crystal	space group	theory	remark	E_f [eV/atom]
GeSiO₄	P-42₁m	LDA	doubtful: it includes the strain energy of another functional's geometry	-2.6